{"formula": "Ti₂RuNiBi₂", "sg": "I-42d, tetragonal", "xc": "HLE17", "remark": "doubtful: the gap is so narrow that the bands may be inverted", "electron effective mass [mₑ]": 0.87}
{"formula": "Ta₃MnO₈", "sg": "Cm, monoclinic", "xc": "HSE", "remark": "not the ground state", "DOS within ~0.4 eV of E_F [states/eV per atom]": 0.129, "spin polarization near the Fermi level [%]": -0.48, "largest on-site spin moment [μ_B]": 4.230}
{"formula": "MgCdPbHgSe₄", "sg": "I-4, tetragonal", "case": "at p = 4.5 GPa", "xc": "GGA-PBEsol", "atomic volume [Å³/atom]": 27.8}
{"formula": "NbW₃Se₇Te", "sg": "P3m1, trigonal", "case": "uniaxial strain ∥ [1-100]: +1.5%", "xc": "GFN1-xTB (tight binding)", "DOS within ~0.4 eV of E_F [states/eV per atom]": 0.367}
{"formula": "CoPt₄Ni₃Si₄", "sg": "Pm, monoclinic", "case": "(001) in-plane biaxial strain of +1.5%", "xc": "SevenNet-0 (machine-learned potential)", "strain energy [meV per atom]": 3.364, "average in-plane normal stress (+ tensile, − compressive) [GPa]": 2.837}
{"formula": "WCoNi₂", "sg": "I4/mmm, tetragonal", "xc": "PET-OMat-S (machine-learned potential)", "lowest Γ-point phonon frequency excluding acoustic modes (imaginary reported as negative) [1/cm]": 158.1}
{"formula": "Rh₂Sn₃Pb", "sg": "Fmm2, orthorhombic", "xc": "optB86b-vdW", "DOS within ~0.2 eV of E_F [states/eV per atom]": 0.435}
{"formula": "MgZrPd₂", "sg": "P4/mmm, tetragonal", "xc": "r²SCAN", "unit-cell parameter a [Å]": 3.238, "lattice parameter c [Å]": 6.640, "mass per unit volume [g cm⁻³]": 7.832, "⟨d_NN⟩ [Å]": 2.818}